Computed values

crystal	symmetry	case	theory	remark	total energy per atom referenced to zero strain [meV atom⁻¹]
Ga2Y	P6/mmm	under biaxial strain of +1.2% in the (0001) plane	AM05	doubtful	3.440